Simulation summary

Crystal, Case, Theory, Remark, Lower bound on log10(r_uptake on Cu(111) / r_uptake on SiOCH) at 250 °C, Lower bound on log10(r_uptake on Cu(111) / r_uptake on SiOCH) at 400 °C, Lower bound on log10(r_uptake on Cu(111) / r_uptake on SiOCH) at 550 °C, "log10(uptake rate on Cu(111) / uptake rate on SiOCH) at 250 °C, upper limit", "log10(uptake rate on Cu(111) / uptake rate on SiOCH) at 400 °C, upper limit", "log10(uptake rate on Cu(111) / uptake rate on SiOCH) at 550 °C, upper limit"
bare Cu(111) versus methylated amorphous SiO2 (SiOCH model) with 2.8 Si-CH3 per nm² and 1.4 OH per nm², "initial uptake of TaCl5 after the inhibitor aniline (100 Pa; a layer with a one-molecule gap in each cell wherever it stays), precursor at 10 Pa", transition-state theory on optB88-vdW//r2SCAN+rVV10 (no better than guessing on published processes), "r2SCAN+rVV10 missed its lab check on sticking probabilities; first steps on ideal surfaces, not a film's selectivity; one patch of a glass that a learned potential made; the limits are for a further step that takes 1 s or no time; the slab may have a lower form; this approach missed its lab check on selectivity; uptake on SiOCH is rough", -4.2, -6.0, -7.1, 0.6, 1.3, 1.6